PBEsol ΔSCF on r2SCAN+rVV10 geometries gives a surface Zn atom (bonded to 3 O, and to N of the adsorbate; 1.1 Å below the adsorbate-free surface's top heavy atom; one of 2 alike) beside the adsorbed product of the step O-H* + ZrCp(NMe2)3 → O-Zr(C5H5)(NMe2)2* + HNMe2 on hydroxylated w-ZnO(0001) with a bridging OH coverage of 5.6 nm⁻² (coverage 0.92 per nm²) (remark: its lab check passed, but had no case like this; the slab has an unscreened polarization field; the slab's own field lowers the top's lines by roughly 0.2 eV against the substrate's; the product may have lower forms) a core-level Zn 2p3/2 binding-energy shift (relative to the substrate's own line) of 0.00 eV.